Simulation summary

Task: estimate the r²SCAN shifted to the HSE06 gap result for SrFePtO6 (P312).
Answer: computed offset of the absorption onset above the band gap 0.05 eV, photon energy at which the direct absorption coefficient reaches 10 μm⁻¹ 0.88 eV, direct optical absorption coefficient α at λ = 589 nm 35 per μm and η_max of an ideal 0.5 μm thick solar cell (direct transitions only) 24.4 %

Q: What does r2SCAN give for tetragonal Be2TeSe (No. 122) (remark: signs depend on the cell's orientation)?
A: The r63^el is 0.49 pm/V and the r41^el is 0.49 pm/V.

Task: estimate the r²SCAN+rVV10 result for monoclinic C15H10BrHgI2N3O (No. 11).
Answer: EFG tensor eigenvalue Vzz for Hg -44.6 ×10²¹ V/m², asymmetry parameter of the electric field gradient at Hg 0.72, Hg quadrupolar coupling constant CQ (absolute value) 418 MHz, highest nuclear quadrupole resonance frequency of mercury 226 MHz and asymmetry parameter of the electric field gradient at O 0.04

Q: What does r²SCAN+SOC give for monoclinic AcFe2RhO6(O2) (No. 10)?
A: The magnetic anisotropy constant K is 0.18 MJ/m³ and the MCA energy is 0.058 meV per magnetic atom.

Task: estimate the r2SCAN result for amorphous Sr0.7Ga0.3O1.15 on GaN (remark: a learned potential made the glass).
Answer: gate dielectric density 4.501 g cm⁻³ and ε_inf (insulator) 3.197

Task: estimate the r²SCAN+SOC result for RhCu6Au2 (Amm2).
Answer: magnetic anisotropy constant K 0.026 MJ/m³ and MCA energy 0.020 meV per magnetic atom

Task: estimate the r²SCAN+SOC result for V4C2SbAs (P-6m2).
Answer: magnetic anisotropy constant K 0.43 MJ/m³ and MCA energy 0.14 meV per magnetic atom

Task: estimate the r2SCAN result for the WS2 monolayer/a-Nb0.8Ba0.2O2.2 interface (remark: a learned potential made the glass; this method failed its lab check).
Answer: gate dielectric density 4.110 g cm⁻³ and ε_inf (insulator) 3.652

Task: estimate the r²SCAN with HSE06 band edges result for the Ba_i defect in hexagonal perovskite Ba5Ta4O15 (growth conditions giving the lowest defect formation energy).
Answer: E_form at the VBM (q = +2) -2.64 eV, E_form at the VBM (q = +1) 1.84 eV and E_form at the VBM (q = 0) 6.36 eV

Task: estimate the r2SCAN result for gold-197 Mössbauer spectra of orthorhombic La4Au2N (No. 64).
Answer: gold quadrupole splitting Δ -3.00 mm/s, EFG tensor eigenvalue Vzz for Au -25.9 ×10²¹ V/m² and asymmetry parameter of the electric field gradient at Au 0.76

Q: What does r²SCAN+SOC give for trigonal Ta2VTe2Se4 (No. 156)?
A: The orbital moment μL of V for spins parallel to the a axis is 0.031 μ_B.

Q: What does r²SCAN+SOC give for Co5SiB2 (I4/mcm)?
A: The magnetic anisotropy constant K is -0.41 MJ/m³ and the MCA energy is -0.038 meV per magnetic atom.

Q: What does r²SCAN+U give for orthorhombic Eu2Rh5B4 (No. 69)?
A: The Curie transition temperature is 62 K.

Q: What does r²SCAN with HSE06's shift give for amorphous Ge–Sb–Se (41 at.% Ge, 23 at.% Sb and 36 at.% Se) (remark: a learned potential made the glass; this method failed a lab check: Tauc gap, between like materials)?
A: The computed Tauc band gap is 0.430 eV.

Task: estimate the r²SCAN+SOC result for orthorhombic Y2CoAu (No. 38).
Answer: magnetic anisotropy constant K 0.25 MJ/m³ and MCA energy 0.14 meV per magnetic atom

Task: estimate the r²SCAN+rVV10 result for tetragonal MgIn2SnAs4 (No. 121).
Answer: rms vibrational amplitude of arsenic in the c direction at 298 K 0.105 Å and r.m.s. amplitude of thermal vibration of As transverse to the c-axis at T = 298 K 0.105 Å

Task: estimate the r²SCAN+SOC result for YSc3S6 (P21/m) (remark: The undoped crystal's own electrons and holes change the coefficient by 10 μV/K or more up to 10¹⁸ per cm³ at 900 K, and the second set's often at heavier doping and lower temperature too. Those values hang on the gap, and on giving electrons and holes the same relaxation time. r2SCAN usually makes a gap too narrow. HSE06 gives these bands a gap of 1.55 eV).
Answer: Seebeck coefficient α without doping (third most conductive axis, T = 600 K) 41 uV/K

Q: What does r²SCAN+SOC give for Fe12SiB5 (Immm)?
A: The silicon orbital moment m_orb for S ∥ c is -0.001 μ_B and the μ_orb of Si (spins ∥ b) is -0.002 μ_B.

Task: estimate the r2SCAN result for tetragonal Mn6AlGe (No. 123).
Answer: mean net atomic charge of Mn from Bader analysis -0.01 e, mean net atomic charge of Al from Bader analysis 0.84 e and mean net atomic charge of Ge from Bader analysis -0.77 e

Q: What does r2SCAN give for orthorhombic TiCoIrPt (No. 47)?
A: The EFG tensor eigenvalue Vzz for Pt is 17.9 ×10²¹ V/m² and the asymmetry parameter of the electric field gradient at Pt is 0.14.

Task: estimate the r²SCAN+U result for orthorhombic Ba2FeInO5 (No. 36).
Answer: rms displacement u_rms of Ba along [100] at T = 298 K 0.076 Å, √⟨u_b²⟩ of Ba at 298 K 0.097 Å, rms vibrational amplitude of barium in the c direction at 298 K 0.098 Å, rms displacement u_rms of Fe along [100] at T = 298 K 0.069 Å, √⟨u_b²⟩ of Fe at 298 K 0.090 Å and rms vibrational amplitude of iron in the c direction at 298 K 0.085 Å

Task: estimate the r2SCAN result for tetragonal Ru2IrGa3 (No. 123).
Answer: EFG tensor eigenvalue Vzz for Ir -4.91 ×10²¹ V/m² and asymmetry parameter of the electric field gradient at Ir 0.00

Task: estimate the r²SCAN+SOC result for monoclinic Zr2Cr2Si2C (No. 12).
Answer: magnetic anisotropy constant K 0.060 MJ/m³ and MCA energy 0.019 meV per magnetic atom

Task: estimate the r2SCAN result for iridium-193 Mössbauer spectra of tetragonal Y2IrPdC (No. 123).
Answer: iridium quadrupole splitting Δ -11.68 mm/s, EFG tensor eigenvalue Vzz for Ir -75.7 ×10²¹ V/m² and asymmetry parameter of the electric field gradient at Ir 0.00